Crystal & Space group & System & Theory & Remark & top zone-centre optical mode [1/cm] \\
\hline
CaClI & C2/m, no. 12 & - & rVV10 & without LO-TO splitting & 237 \\
TaNbMn & Imma, no. 74 & - & HSE06 & doubtful: it relaxed to a cell whose proportions differ from the given one's by over 8%; without LO-TO splitting & 353 \\
PdPtSe2 & Pmmm, no. 47 & - & PBEsol & without LO-TO splitting & 279 \\
BaCd2AgSi & I4mm, no. 107 & - & PET-OMAD-S (machine-learned potential) & without LO-TO splitting & 257 \\
Ca2Cu4Te3Se & Cm & - & SevenNet-l3i5+D3(BJ) (machine-learned potential) & without LO-TO splitting & 209 \\
TiFeCoSi & F-43m, no. 216 & with the lattice vectors of CrFeCoSi & BEEF-vdW & without LO-TO splitting & 362 \\
A15 Ti3Pt & - & - & PBEsol & without LO-TO splitting & 312 \\
Ga5PAsSb3 & R3m, no. 160 & -0.8% biaxial strain parallel to (10-10) & r2SCAN & without LO-TO splitting & 351 \\